Crystal & Space group & Theory & Remark & Result \\
\hline
Mg$_{4}$CuO$_{5}$ & R-3m & MACE-MPA-0 (machine-learned potential) & - & formation energy from the elements -2.3 eV atom⁻¹ \\
platinum disulfide & P6$_{3}$/mmc & MACE-MPA-0 (machine-learned potential) & doubtful: it includes the strain energy of another functional's geometry & ΔE vs. 1T structure 497.9 meV/atom \\